Simulation summary

## wurtzite GaN in No. 186, missing N atom adjacent to N-site P, charge 0, spin 1/2, about Cs symmetry, nucleus: Ga with 4 N at 1.93 to 1.94 Å, 6.19 Å from the atom with the most spin
DFT-HSE06 results
remark: the isotropic part lacks core polarization
principal ⁶⁹Ga hyperfine value (smallest in size): 53.1 MHz
principal ⁶⁹Ga hyperfine value (middle in size): 53.3 MHz
principal ⁶⁹Ga hyperfine value (largest in size): 67.7 MHz